Calculated properties

Crystal & Case & Functional & Remark & Shortest bond length Al-O [Å] & Longest bond length Al-O [Å] \\
\hline
amorphous Al2O3 with 7.2 OH per nm² & surface Al atom (bonded to 6 O; 2.0 Å below the adsorbate-free surface's top heavy atom) beside reacted HCl (split into Cl (on Al) and H (on O)), coverage 0.90 per nm² & r²SCAN+rVV10 & one small patch, and a learned potential made the glass; the surface is metastable, as it has a lower form; other products may be lower & 1.84 & 2.03 \\